## Sc3O (P6322, #182)
WC results
mean density of states in a window of roughly ±0.2 eV centred on E_F: 1.435 states/eV per atom

## AgLi2AsI6 (R-3, #148)
MACE-MPA-0 (machine-learned potential) results
V/N: 33.3 Å^3/atom

## Pb4ZnSSe4 (I4/m, #87)
PET-MAD-S 1.6 (machine-learned potential) results
remark: without LO-TO splitting
highest phonon wavenumber at q = 0 (without LO–TO splitting): 204 cm^-1

## Zn2InSb2 (I4/mmm)
rMS-RPBEl results
remark: doubtful: it includes the strain energy of another functional's geometry
energy difference ΔE with respect to the P-3m1 phase: 46.65 meV/atom